Calculated properties

Hg$_{2}$Pt$_{3}$O$_{8}$ (space group C2/m) by r2SCAN → B$_{0}$ 129 GPa